Computed values

r²SCAN on r²SCAN+rVV10 geometries gives a surface Mo atom (bonded to 10 Mo, and to 2 C and Co of the adsorbate; 0.2 Å above the adsorbate-free surface's top heavy atom) beside intact adsorbed CoCp2 on clean Mo(110) (coverage 0.89 per nm²) (remark: partly dissociated, with a bond stretched by over 18%) a Bader charge of Mo (ground state) of 0.34 e and a Bader charge of Mo (with the core hole, counting its charge) of -0.11 e.